Calculated properties

N on Si's site with added H near the interface of SiO2 on Si0.75Ge0.25(001) strained to Si, 2.4 Å into the Si0.75Ge0.25 from interface 1
functional: HISS
remark: one site in one model; one charge is only metastable; includes a wider rearrangement of the stack; the same calculation in HSE06 missed its lab check
thermodynamic charge transition level ε(-1/-2) referenced to the Si0.75Ge0.25 valence band maximum: 1.57 eV